Q: What does r²SCAN give for Cs₂KZnF₆ (space group No. 225)?
A: The local magnetic moment on Zn is 0.27 μ_B and the local magnetic moment on F is 0.12 μ_B.

Task: estimate the r²SCAN result for the 193Ir Mössbauer resonance in MgIr₃ (space group No. 65).
Answer: average Mössbauer isomer shift (IS) referenced to iridium metal 0.31 mm/s

Task: estimate the r²SCAN result for Sc₄Ru₇As₆ (space group No. 229).
Answer: atomic volume 15.6 Å³ per atom

Q: What does r²SCAN give for Ca₂IrPtGe₄ (space group No. 38)?
A: The shear elastic modulus is 33.1 GPa, the Young modulus is 86.9 GPa, the lateral contraction ratio ν is 0.31, the density ρ is 8.16 g/cm3, the bulk modulus −V(∂P/∂V) is 68.6 GPa and the universal anisotropy index (5G_V/GR + KV/KR − 6) is 1.4.

Q: What does r²SCAN+rVV10 give for Cs₂Ag₂UTe₄ (space group No. 12)?
A: The nearest-neighbour Ag–Te distance is 2.81 Å, the nearest-neighbour U–Te distance is 3.06 Å and the nearest-neighbour Cs–Te distance is 3.77 Å.

Task: estimate the r²SCAN result for Sm₄Pd₁₀In₂₁ (space group No. 12).
Answer: ε″ (interband, 0.5 eV) 79, ε″ (interband, 0.75 eV) 52, ε″ (interband, 1 eV) 39, ε″ (interband, 1.25 eV) 32, ε″ (interband, 1.5 eV) 28 and ε″ (interband, 2 eV) 24

Q: What does r²SCAN give for MnZn₂ (space group No. 141)?
A: The bare intraband plasma frequency ħω_p is 4.53 eV, the minimum principal-axis bare plasma energy ħω_p,min is 3.08 eV, the lowest plasmon energy is 13.89 eV, the −Re(ε)/Im(ε) at a wavelength of 633 nm is 0.36, the solar-weighted absorptance of an optically thick sample is 35 % and the luminous transmittance of a 10 nm thick film is 20 %.

Q: What does r²SCAN give for ScTi₂NbN₄ (space group No. 10)?
A: The elastic modulus c44 is 203 GPa, the elastic modulus c55 is 201 GPa, the elastic modulus c66 is 182 GPa, the elastic modulus c15 is -36.7 GPa, the elastic modulus c25 is 38.0 GPa and the elastic modulus c35 is 1.8 GPa.

Task: estimate the r²SCAN result for LiAg₂AsO₄ (space group No. 82).
Answer: number of 4d electrons per silver atom in filled states 9.9, band center ε_4d − E_VBM of occupied Ag states -1.65 eV, number of 4s electrons per arsenic atom in filled states 0.5, band center ε_4s − E_VBM of occupied As states -9.04 eV, number of 4p electrons per arsenic atom in filled states 1.2 and band center ε_4p − E_VBM of occupied As states -5.57 eV

Task: estimate the r²SCAN result for NiCu₂Sn₄ (space group No. 12).
Answer: width of the energy range where the principal components of Re ε differ in sign 0.00 eV and average imaginary part of the interband relative permittivity (800–2500 nm) 50

Task: estimate the r²SCAN result for SrNb₂V₂O₁₁ (space group No. 166).
Answer: atomic volume 15.0 Å³ per atom

Q: What does r²SCAN give for YSc₅Ag₄ (space group No. 123)?
A: The Fermi-level density of states is 0.78 per eV per atom.

Q: What does r²SCAN give for BaSn₃ (space group No. 166)?
A: The width of the energy range where the principal components of Re ε differ in sign is 0.00 eV and the average imaginary part of the interband relative permittivity (800–2500 nm) is 46.

Task: estimate the r²SCAN result for NbO(AsO₄) (space group No. 33).
Answer: shear elastic modulus 40.3 GPa, Young modulus 97.5 GPa, lateral contraction ratio ν 0.21, density ρ 3.83 g/cm3, bulk modulus −V(∂P/∂V) 53.4 GPa and universal anisotropy index (5G_V/GR + KV/KR − 6) 1.1

Task: estimate the r²SCAN result for LuGa(BO₃)₂ (space group No. 148).
Answer: mean Bader effective charge QB of Lu 2.30 e, mean Bader effective charge QB of Ga 2.08 e, mean Bader effective charge QB of B 2.42 e and mean Bader effective charge QB of O -1.54 e

Q: What does r²SCAN+U give for YNiF5 (space group C2/c)?
A: The energy above hull (E_hull) is 69 meV per atom and the density ρ is 4.03 g/cm3.

Task: estimate the r²SCAN result for CaAu₆Zn (space group No. 123).
Answer: plasma frequency ωp 5.22 eV, rms band velocity at the Fermi level 8.09 ×10⁵ m/s, ρ·λ 16.2 ×10⁻¹⁶ Ω m², ωp,min 5.21 eV, ħω_p (max) 5.25 eV and ρ × λ (best axis) 13.1 ×10⁻¹⁶ Ω m²

Q: What does r²SCAN give for La₆In₅Ga (space group No. 65)?
A: The plasma frequency ωp is 2.87 eV, the rms band velocity at the Fermi level is 4.65 ×10⁵ m/s, the ρ·λ is 33.0 ×10⁻¹⁶ Ω m², the ωp,min is 2.79 eV, the ħω_p (max) is 2.95 eV and the ρ × λ (best axis) is 31.3 ×10⁻¹⁶ Ω m².

Task: estimate the r²SCAN result for Ca₂Pd₂Ag₃ (space group No. 12).
Answer: plasma frequency ωp 4.50 eV, rms band velocity at the Fermi level 7.02 ×10⁵ m/s, ρ·λ 17.8 ×10⁻¹⁶ Ω m², ωp,min 4.14 eV, ħω_p (max) 4.97 eV and ρ × λ (best axis) 14.6 ×10⁻¹⁶ Ω m²

Task: estimate the r²SCAN result for Nb₅In (space group No. 65).
Answer: plasma frequency ωp 4.21 eV, rms band velocity at the Fermi level 4.00 ×10⁵ m/s, ρ·λ 11.8 ×10⁻¹⁶ Ω m², ωp,min 3.65 eV, ħω_p (max) 4.95 eV and ρ × λ (best axis) 8.98 ×10⁻¹⁶ Ω m²

Task: estimate the r²SCAN result for Ca₂Au₃Zn₂ (space group No. 12).
Answer: real permittivity ε′ at 633 nm -14 and imaginary part of the relative permittivity at 633 nm 14

Q: What does r²SCAN give for Ca₂Rh₅InB₂ (space group No. 127)?
A: The atomic volume is 14.6 Å³ per atom.

Q: What does r²SCAN give for Sc₆NiCu₅ (space group No. 65)?
A: The ε″ (interband, 0.5 eV) is 81, the ε″ (interband, 0.75 eV) is 27, the ε″ (interband, 1 eV) is 11, the ε″ (interband, 1.25 eV) is 6.2, the ε″ (interband, 1.5 eV) is 5.8 and the ε″ (interband, 2 eV) is 6.4.

Q: What does r²SCAN give for Nb4Pd4Pt3 (space group C2/m)?
A: The perceptual lightness L* is 79, the color coordinate a* is 1, the b* value is 0.00 and the CIELAB chroma C* is 1.